First-principles data

Task: estimate the DFT-PBEsol result for a 2-atom aluminum cluster supported on β-Si$_{3}$N$_{4}$(10$\bar{1}$0) bearing 4.5 NH$_{2}$ and 4.5 NH per square nanometre (lowest-energy structure found, unreacted with the surface) (remark: the same calculation in r2SCAN+rVV10 missed its lab check).
Answer: ΔE per atom relative to bulk metal 2.01 eV and E$_{b}$/n relative to isolated gas-phase atoms (positive = bound) 1.80 eV

Task: estimate the DFT-PBEsol result for Mo_6/m-ZrO$_{2}$($\bar{1}$11) (clean surface) (lowest-energy structure found, unreacted with the surface) (remark: the same calculation in r2SCAN+rVV10 missed its lab check).
Answer: ΔE per atom relative to bulk metal 2.24 eV, E$_{b}$/n relative to isolated gas-phase atoms (positive = bound) 4.88 eV, fragmentation energy into adsorbed clusters of 4 and 2 atoms 3.27 eV and fragmentation energy into adsorbed clusters of 3 and 3 atoms 3.82 eV